## RbLaUS4 (Imma)
r2SCAN+rVV10 results
energy separation to the next valence band of the same spin: 0.12 eV

## triclinic C15H11ClO (P-1)
r2SCAN+rVV10 results
C45: 1.5 GPa
C46: -0.3 GPa
C56: 0.7 GPa

## orthorhombic CaVSi4O11 (Pna21)
r2SCAN+U results
rigidity modulus: 23.7 GPa
modulus of elasticity in tension: 59.9 GPa
Poisson's coefficient ν: 0.27
volumetric mass density: 2.42 g/cm^3
bulk modulus: 32.6 GPa
universal anisotropy factor AU: 2.5

## LaAc(BO3)2 (C2/c)
DFT-r2SCAN results
Vzz at the La nucleus: -7.93 ×10²¹ V/m²
lanthanum electric field gradient (EFG) asymmetry parameter: 0.53
magnitude of the La quadrupole coupling constant: 39.5 MHz
highest ν_NQR(La): 8.22 MHz
Vzz at the Ac nucleus: 16.0 ×10²¹ V/m²
actinium electric field gradient (EFG) asymmetry parameter: 0.84